When gaseous CoCl(CO)2 (name: dicarbonylchlorocobalt) is calculated with ωB97M-V//ωB97X-D3(BJ), the Co 3d weight in the hole orbital created by vertical ionization is 76 %, the Cl 3p weight in the hole orbital created by vertical ionization is 13 %, the C 2p weight in the hole orbital created by vertical ionization is 6 %, the O 2p weight in the hole orbital created by vertical ionization is 4 % and the root-mean-square orbital radius r$_{rms}$ of the electron removed by vertical ionization is 1.3 angstrom.

When gaseous Co(SiH3)(CO)4 (name: tetracarbonyl(silyl)cobalt) is calculated with ωB97M-V//ωB97X-D3(BJ), the Co 3d weight in the hole orbital created by vertical ionization is 65 %, the C 2p weight in the hole orbital created by vertical ionization is 14 %, the O 2p weight in the hole orbital created by vertical ionization is 11 %, the C 2s weight in the hole orbital created by vertical ionization is 5 % and the root-mean-square orbital radius r$_{rms}$ of the electron removed by vertical ionization is 1.4 angstrom.